With DFT-r2SCAN, we obtain for V3O7 (I4/mmm) a bulk modulus of 172 GPa.